First-principles data

NbV2Ir5 (Amm2) by DFT (r2SCAN) → formation energy from the elements -0.55 eV/atom
VPd2NiGe2 (P-4m2) by MACE-MPA-0 (machine-learned potential) → formation energy from the elements -0.33 eV/atom
SrRu2SiP (I4mm) by PET-MAD-S 1.6 (machine-learned potential) → formation energy from the elements -0.90 eV/atom
ScSbSe3 (R3m) by rVV10 → formation energy from the elements -0.94 eV/atom